DFT results

At the vdW-DF-cx level, the (110) face of YMoN₃ [#11] (11.9 Å film) shows an electron affinity of 4.12 eV.
According to HISS, the (110) face of CsPSSe₂ [#71] (17.0 Å film) has an electron affinity of 2.91 eV.
According to DFT-r2SCAN, the (10-11) face of Ba₂SeH₂ [#164] (13.9 Å film) has an electron affinity of 0.54 eV.
According to DFT-PBEsol, the (11-20) face of CuPt-ordered GaP₀.₅As₀.₅ (3.9 Å film) has an electron affinity of 3.76 eV.
At the DFT-HSE06 level, a 2D slab of AlB₂N₃ [#193] (5 layers) shows an electron affinity of 1.55 eV.
At the DFT (LDA) level, P_Si in a sheet of silicon carbide (SiC) (6.25% P) shows an electron affinity of 3.21 eV.
According to DFT-PBEsol, the (001) surface of K2HgTe2 [C2/m] (8.4 Å film) has an electron affinity of 2.12 eV.
At the DFT-r2SCAN level, the (11-20) face of YTlSSe [#186] (6.0 Å film) shows an electron affinity of 2.60 eV.
According to LDA+U, a 2D slab of MgMn₂O₈ [#164] (3 layers) has an electron affinity of 6.74 eV.
At the DFT-PBEsol level, the (101) surface of CsCuF3 [P4/mbm] (10.0 Å film) (remark: doubtful) shows an electron affinity of 5.41 eV.
At the DFT-r2SCAN level, the (11-20) surface of Sn2GeSe3 [P3m1] (6.2 Å film) shows an electron affinity of 4.07 eV.
At the DFT-PBEsol level, the (11-20) face of KTlAu₂Te₂ [#164] (9.3 Å film) shows an electron affinity of 3.19 eV.
According to mTASK, the (100) face of MgCd₂S₂Se [#44] (4.1 Å film) has an electron affinity of 2.16 eV.
At the DFT (LDA) level, a sheet of Te2As2Se shows an electron affinity of 4.55 eV.
At the PBEsol+D3(BJ) level, the (110) face of BSi₂As [#122] (3.6 Å film) shows an electron affinity of 4.45 eV.
According to sX-LDA, the (001) face of Ba₂CaS₃ [#71] (13.0 Å film) has an electron affinity of 1.54 eV.
According to DFT (LDA), the (010) face of Cs₂TiF₄Cl₂ [#12] (10.3 Å film) has an electron affinity of 4.20 eV.
At the DFT-HSE06 level, the (110) face of In₂GaAs₃ [#20] (11.3 Å film) shows an electron affinity of 3.66 eV.
According to DFT-HSE06, the (010) face of BaMgSi [#62] (11.9 Å film) has an electron affinity of 2.69 eV.
At the DFT (LDA) level, the (110) face of Pb₄SnSe₅ [#12] (8.1 Å film) shows an electron affinity of 3.99 eV.
According to DFT-HSE06, the (100) face of HfZr₂TiO₈ [#44] (10.1 Å film) (remark: doubtful: a label or description may not fit the structure that was computed) has an electron affinity of 4.62 eV.
At the TASK level, the (010) face of BeCuGaSe₃ [#8] (7.7 Å film) shows an electron affinity of 2.98 eV.
According to DFT-r2SCAN, the (100) face of BaSnNb₂O₈ [#12] (9.0 Å film) has an electron affinity of 4.30 eV.
At the r2SCAN+D3(BJ)-ATM level, the (001) face of scheelite-type LiBiF₄ (11.2 Å film) shows an electron affinity of 3.06 eV.